First-principles data

[MnO<sub>4</sub>]²⁻(aq), tetrahedral, doublet
functional: B3LYP-D4/C-PCM with 12 explicit outer waters
Mn–oxo bond length (avg.): 1.640 Å
mean number of hydrogen bonds accepted from the solute by outer-shell water molecules: 0.0
average number of solute–outer water hydrogen bonds with the solute as acceptor: 8